Computed values

With r2SCAN+rVV10, we obtain for a single Mo adatom on Zr-substituted Ta(110) (Zr in 1/4 of the top layer) (remark: this method missed its lab check on metal adatoms; the slab's magnetism may be an artefact; the added element's arrangement is assumed) an Ead, free-atom reference (negative for exothermic adsorption) of -4.972 eV.

With RPBE, we obtain for one Mo adatom on surface-alloyed Cu(100) (top-layer atomic ratio Mo:Cu = 1:3) (remark: the same calculation in r2SCAN+rVV10 missed its lab check on metal adatoms; the added element's arrangement is assumed) an Ead, free-atom reference (negative for exothermic adsorption) of -4.278 eV.

With r2SCAN+rVV10, we obtain for Co/Pd(100) (single adatom) (remark: this method missed its lab check on metal adatoms; the slab's magnetism may be an artefact) an Ead, free-atom reference (negative for exothermic adsorption) of -4.365 eV.

With r2SCAN+rVV10, we obtain for a single Cu adatom on Mg-substituted W(110) (Mg in 1/4 of the top layer) (remark: this method missed its lab check on metal adatoms; the added element's arrangement is assumed) an Ead, free-atom reference (negative for exothermic adsorption) of -4.098 eV.

With DFT-PBEsol, we obtain for a single Cu atom adsorbed on a pseudomorphic Ru bilayer on Rh(111) (remark: the same calculation in r2SCAN+rVV10 missed its lab check on metal adatoms; the added element's arrangement is assumed) an Ead, free-atom reference (negative for exothermic adsorption) of -3.480 eV.

Calculations on a single W adatom on Al-substituted Ru(0001) (Al in 1/4 of the top layer) with RPBE (remark: the same calculation in r2SCAN+rVV10 missed its lab check on metal adatoms; the added element's arrangement is assumed) yield an Ead, free-atom reference (negative for exothermic adsorption) of -6.338 eV.

Calculations on a lone Ir adatom on an Si-doped Ir(111) surface (1/4 of top-layer sites substituted) with RPBE (remark: the same calculation in r2SCAN+rVV10 missed its lab check on metal adatoms; the added element's arrangement is assumed) yield an Ead, free-atom reference (negative for exothermic adsorption) of -5.498 eV.

With r2SCAN+rVV10, we obtain for Na/Co(0001) (single adatom) (remark: this method missed its lab check on metal adatoms) an Ead, free-atom reference (negative for exothermic adsorption) of -2.426 eV.

With RPBE, we obtain for a single Ru adatom on Pb-substituted Mo(110) (Pb in 1/4 of the top layer) (remark: the same calculation in r2SCAN+rVV10 missed its lab check on metal adatoms; the adatom is metastable, as it's lower once it enters or rearranges the surface; the added element's arrangement is assumed) an Ead, free-atom reference (negative for exothermic adsorption) of -4.900 eV.

With r2SCAN+rVV10, we obtain for a single Pt adatom on Ni(111) (remark: this method missed its lab check on metal adatoms) an Ead, free-atom reference (negative for exothermic adsorption) of -5.090 eV.

Calculations on an isolated Pt adatom on clean Ta-terminated θ-TaN(0001) with RPBE (remark: the same calculation in r2SCAN+rVV10 missed its lab check on metal adatoms) yield an Ead, free-atom reference (negative for exothermic adsorption) of -6.492 eV.

With DFT-PBEsol, we obtain for a single Co adatom on monolayer h-BN (remark: the same calculation in r2SCAN+rVV10 missed its lab check on metal adatoms) an Ead, free-atom reference (negative for exothermic adsorption) of -0.899 eV.

With DFT-PBEsol, we obtain for a single Rh adatom on Si(100)-(2×1):Cl (1 Cl per Si dimer atom) (remark: the same calculation in r2SCAN+rVV10 missed its lab check on metal adatoms; the adatom is metastable, as it's lower once it enters or rearranges the surface; it lies within the top layers, so is no ordinary adatom) an Ead, free-atom reference (negative for exothermic adsorption) of -5.398 eV.

Calculations on a single Rh adatom on clean InP(110) with r2SCAN+rVV10 (remark: this method missed its lab check on metal adatoms; it lies within the top layers, so is no ordinary adatom) yield an Ead, free-atom reference (negative for exothermic adsorption) of -4.277 eV.

Calculations on an isolated F atom adsorbed on the clean α-Al2O3(0001) surface with r2SCAN+rVV10 (remark: not checked against measurements; may depend on the cell and k-mesh) yield an Ead, free-atom reference (negative for exothermic adsorption) of -3.411 eV.

Calculations on Ir/Ti(0001) (single adatom) with DFT-PBEsol (remark: the same calculation in r2SCAN+rVV10 missed its lab check on metal adatoms; the program warned about an electronic state) yield an Ead, free-atom reference (negative for exothermic adsorption) of -9.241 eV.

Calculations on C/Ag(111) (single adatom) with RPBE (remark: not checked against measurements) yield an Ead, free-atom reference (negative for exothermic adsorption) of -2.917 eV.